Relaxed structures from a DFT study of the gas-phase abstraction CoH(PF3)4 + OH → Co(PF3)4 + H2O

They can include metastable forms and fragments. Learned potentials proposed many of the starting structures.

The products' complex (1 Co, 12 F, 2 H, 1 O and 4 P atoms, doublet), relaxed in ωB97X-D3(BJ):
20
pbc="F F F"
Co 0.055 -0.121 -0.013
F 0.691 -3.118 -0.902
P 1.19 -1.904 -0.048
F 1.455 -2.673 1.288
F 2.664 -1.864 -0.571
F -0.495 1.641 -2.577
P 0.101 0.276 -2.055
F 1.469 0.338 -2.817
F -0.63 -0.669 -3.069
F 1.942 2.349 0.745
P 1.303 1.015 1.257
F 0.755 1.562 2.617
F 2.611 0.345 1.806
F -2.898 0.06 1.092
P -1.697 -0.916 0.779
F -2.509 -1.997 -0.014
F -1.68 -1.671 2.152
H -1.208 2.764 -0.579
O -1.111 2.348 0.287
H -2.009 2.238 0.624
